First-principles data

We ran r²SCAN+U on perovskite TiSmO₃(010) (terminated by a half-occupied layer of SmO over O, from the bulk band edges) (remark: 4f levels left out) and found that its electron affinity is 1.38 eV.
When ZnSr₂N₂(101) (I4/mmm, #139) (terminated by Sr over N, from the bulk band edges) is calculated with DFT-r2SCAN, the electron affinity is 0.73 eV.
When ternary skutterudite Rh₂Ge₃Se₃(112̄0) (R3̄, #148) (terminated by Ge over Ge₂Se₂, from the bulk band edges) is calculated with DFT-HSE06, the electron affinity is 3.79 eV.
We ran DFT-HSE06 on diindium triselenide(101̄2) (P3̄m1, #164) (terminated by Se over In, from the bulk band edges) and found that its electron affinity is 5.43 eV. When In2Se3 (α) is measured, the electron affinity is 3.6 eV (nanostructure, 57 nm thick nanosheet).
We ran DFT-r2SCAN on the (11-20) surface of CaZnOS (P63mc) (ending in CaZnOS over CaZnOS, from the bulk band edges) and found that its electron affinity is 1.87 eV.
When Fe₅CaO₇(110) (Cmcm, #63) (terminated by a half-occupied layer of O over a half-occupied layer of Fe, a half-occupied layer of O and 2 O, from the bulk band edges) is calculated with r²SCAN+U, the electron affinity is 3.19 eV.
We ran DFT-HSE06 on MgNa₃HP₂O₈(001) (P1̄, #2) (terminated by a half-occupied layer of NaH over O, from the bulk band edges) and found that its electron affinity is 0.00 eV.
We ran DFT-r2SCAN on NaTb(SO₄)₂·H₂O(101̄0) (P3₁21, #152) (terminated by O over 3 O, H (out of OH), a half-occupied layer of H, S, NaTbO, S, a half-occupied layer of H and OH, from the bulk band edges) (remark: 4f levels left out) and found that its electron affinity is 1.11 eV.
When BeNaAs(101̄0) (P6₃/mmc, #194) (terminated by Be (out of BeAs) over As (out of BeAs) and 2 Na, from the bulk band edges) is calculated with DFT-r2SCAN, the electron affinity is 1.55 eV.
We ran DFT-HSE06 on the (013) surface of ZnIn3AsTe4 (P1) (ending in Te over ZnIn2AsTe, from the bulk band edges) and found that its electron affinity is 4.15 eV.
We ran DFT-r2SCAN on Sr₂BN₂I(101̄) (P2₁/m, #11) (terminated by 2 I over Sr, from the bulk band edges) and found that its electron affinity is 2.33 eV.
We ran r²SCAN+U+rVV10 on CoSb₂S₂O₄F₁₂(001) (P1̄, #2) (terminated by F over F and O, from the bulk band edges) and found that its electron affinity is 5.26 eV.